First-principles data

reaction MoH2Cp2(g) + 2 SiH4(g) → MoSi2(s) + 10/3 C2H2(g) + 10/3 CH4(g) | ωB97M(2) with measured sublimation enthalpies and rev-vdW-DF2's formation energy of the solid (remark: the same calculation in ωB97M-V missed its lab check) | heat of reaction at 298 K (ΔH) 1.04 eV
process that consumes TiF₄(g) and 6 SiH₃Cl(g) to deposit TiSi₂(s) and evolve SiF₄(g), 3 SiH₂Cl₂(g) and 6 H₂(g) | ωB97M-V with measured sublimation enthalpies and rev-vdW-DF2's formation energy of the solid (remark: this method missed its lab check) | heat of reaction at 298 K (ΔH) -2.73 eV
reaction Co(tmeda)Cl2(g) + 2/7 (CH3)2NNH2(g) → Co(s) + 6/7 tmeda(g) + 1/7 CH3N(CH3)CHCHN(CH3)CH3(g) + 4/7 HCN(g) + 2 HCl(g), tmeda: tetramethylethylenediamine | ωB97M(2) with measured sublimation enthalpies (remark: the same calculation in ωB97M-V missed its lab check) | heat of reaction at 298 K (ΔH) 2.28 eV
reaction MoO2(acac)2(g) + 1/2 CH3OH(g) → Mo(s) + 13/2 CO(g) + 4 CH4(g), acac: acetylacetonate | ωB97M-V with measured sublimation enthalpies (remark: this method missed its lab check) | heat of reaction at 298 K (ΔH) 2.74 eV
the reaction NiCp(NO)(g) → Ni(s) + 5/2 C2H2(g) + NO(g) | CCSD(T) with measured sublimation enthalpies | heat of reaction at 298 K (ΔH) 5.38 eV
reaction 7 Al(CH3CH(CH2)CH3)3(g) + 2 Ni(acac)2(g) → Ni2Al3(s) + 4 Al(CH3CH(CH2)CH3)2(acac)(g) + 13 CH3C(CH2)CH3(g) + 13/2 H2(g), acac: acetylacetonate | ωB97M(2) with measured sublimation enthalpies and rev-vdW-DF2's formation energy of the solid (remark: the same calculation in ωB97M-V missed its lab check) | heat of reaction at 298 K (ΔH) -2.64 eV
reaction Cu(hfac)(vtms)(g) + 4 O2(g) + 5/3 NH3(g) → Cu(s) + vtms(g) + 5 CO2(g) + 5/6 N2(g) + 6 HF(g), hfac: hexafluoroacetylacetonate, vtms: vinyltrimethylsilane, SiC5H12 | CCSD(T) with measured sublimation enthalpies | heat of reaction at 298 K (ΔH) -19.51 eV
reaction WF6(g) + 3 chd(g) → W(s) + 3 C6H6(g) + 6 HF(g), chd: 1,3-cyclohexadiene | ωB97M(2) with measured sublimation enthalpies (remark: the same calculation in ωB97M-V missed its lab check) | heat of reaction at 298 K (ΔH) 1.45 eV
reaction 3 Mo((CH3)3CN)2(N(CH3)2)2(g) + 5 SiCl4(g) → Mo3Si(s) + 6 CH3C(CH2)CH3(g) + 6 CH3NCH2(g) + 4 SiCl2(g) + 3 N2(g) + 12 HCl(g) | ωB97M-V with measured sublimation enthalpies and rev-vdW-DF2's formation energy of the solid (remark: this method missed its lab check) | heat of reaction at 298 K (ΔH) 19.06 eV
the reaction 2 Al(CH3CH(CH2)CH3)3(g) + Cu(acac)2(g) → CuAl2(s) + 3/2 CH3CHCHC(CH3)O(g) + 6 CH3C(CH2)CH3(g) + 5/2 CO(g) + 4 H2(g), acac: acetylacetonate | ωB97M(2) with measured sublimation enthalpies and rev-vdW-DF2's formation energy of the solid (remark: the same calculation in ωB97M-V missed its lab check) | heat of reaction at 298 K (ΔH) 5.54 eV
reaction 5 TiCpCl3(g) + 23 SiH4(g) → Ti5Si3(s) + 5 cyclo[CH(SiH3)CHCHCHCH](g) + 15 SiH3Cl(g) + 16 H2(g) | ωB97M-V with measured sublimation enthalpies and rev-vdW-DF2's formation energy of the solid (remark: this method missed its lab check) | heat of reaction at 298 K (ΔH) 1.41 eV
reaction 1/2 [ScBr3]2(g) + 4 SiCl4(g) + 7/2 H2(g) → ScSi(s) + 3 SiBrCl3(g) + 7 HCl(g) | ωB97M(2) with measured sublimation enthalpies and rev-vdW-DF2's formation energy of the solid (remark: the same calculation in ωB97M-V missed its lab check) | heat of reaction at 298 K (ΔH) 6.63 eV
the reaction Co(Me-amd)2(g) + 2 SiH3CH3(g) → CoSi2(s) + 2 CH3CHNCH3(g) + C2H4(g) + 2 HCN(g) + 5 H2(g), Me-amd: N,N'-dimethylacetamidinate | ωB97M(2) with measured sublimation enthalpies and rev-vdW-DF2's formation energy of the solid (remark: the same calculation in ωB97M-V missed its lab check) | heat of reaction at 298 K (ΔH) 2.11 eV
reaction Ru(acac)3(g) + 11/6 Al(CH3)3(g) → Ru(s) + 11/6 Al(acac)(CH3)2(g) + 2/3 CH3CHO(g) + 11/4 C2H4(g) + 5/6 CO2(g), acac: acetylacetonate | ωB97M-V with measured sublimation enthalpies (remark: this method missed its lab check) | heat of reaction at 298 K (ΔH) -3.07 eV
reaction Rh(CH2CHCHCH2)Cp(g) + 15/2 H2(g) → Rh(s) + CH2CHCHCH2(g) + 5 CH4(g) | ωB97M-V with measured sublimation enthalpies (remark: this method missed its lab check) | heat of reaction at 298 K (ΔH) -5.99 eV